## L12 TaCo3 [Pm-3m]
EAM (force field) results
bulk modulus: 225 GPa

## ferroelectric lithium tantalate [R3c, No. 161], +1% [11-20] uniaxial strain, lateral dimensions fixed
PBE0@PBE results
calculated band gap: 6.27 eV
measured: unstrained LiTaO3 (R3c): band gap = 4.7 eV

## KAgO [F-43m]
hybrid DFT (HSE06) results
calculated smallest direct gap: 0.908 eV

## Ba1 Mg2 Pb2 [P4/nmm, No. 129], biaxial ε<sub>∥</sub> = +0.75%, (001) plane
DFT (PBEsol) results
remark: doubtful
density of states within about 0.2 eV of the Fermi level: 0.260 states/eV per atom